Ga2Ru8TaZr5 (space group P2/m, No. 10); DFT (PBEsol); formation enthalpy -0.6 eV atom⁻¹
CuTiHf, (110)-oriented film, around 11 angstroms thick, outermost copper swapped out for gold; DFT (PBEsol); density of states N(E) averaged over approximately EF ± 0.2 eV 0.876 states/eV per atom; degree of spin polarisation around EF 12.59 %; max. atomic spin moment ms 0.741 μB
GaNi2Hf2, (101)-oriented film, ~12 Å thick, indexed on the ordered crystal's axes; DFT (PBEsol); WF 3.7 eV
CoMnV6 (space group P4/mmm, No. 123), Ga-for-Co substitution, 1 in every 4 substituted; r²SCAN+rVV10; substitution energy 0.2 eV